Compound	Symmetry	Theory	Remark	ΔH_mix relative to FeCoNi₂ (P4/mmm) and FeCoPt₂ (P4/mmm) [meV atom⁻¹]
FeCoNiPt	Pmmm	vdW-DF-cx	doubtful: it includes the strain energy of another functional's geometry	-20.95